Computed values

Si(100)-2×1 with the dangling bond of every dimer atom saturated by one F, etch step (*Ge)2(*SiF)SiF + HF(g) → (*Ge)(*SiF)SiF2 + *GeH (HF breaking the Si-Ge back bond; Ge in place of two of the site's Si neighbours), lateral cell size: 1.18 nm² by transition-state theory on RPBE//r2SCAN+rVV10 (remark: r2SCAN+rVV10 missed its lab check on barriers) => log10 of the rate of passage through the TS in s⁻¹ per free site from the gas-phase reactant at 1 Torr and 25 °C -20.9, log10 of the rate of passage through the TS in s⁻¹ per free site from the gas-phase reactant at 1 Torr and 250 °C -10.7, log10 of the rate of passage through the TS in s⁻¹ per free site from the gas-phase reactant at 1 Torr and 600 °C -5.2